Computed values

rhombohedral KLaTe2 (10-11)/cubic InAs (110) stack by r2SCAN+rVV10 → separation work 0.38 J m⁻², minimum distance across the interface d_min 2.89 angstrom, interface dipole Δ -0.96 eV